Simulation summary

monoclinic ZrO2 (space group P21/c), Os on Zr's site, charge +2, spin 1, about C1 symmetry, nucleus: Os with 7 O at 1.88 to 2.10 Å, part of the defect and with the most spin / DD-PBE0 on HSE06 geometries (remark: transition-metal guests' couplings missed their lab check; much of the isotropic part may be the PAW potential's error; the PAW potential made test molecules' isotropic parts too large; the orbital term is left out, and may be large; the isotropic part lacks core polarization) / isotropic ¹⁸⁹Os hyperfine coupling a: -318 MHz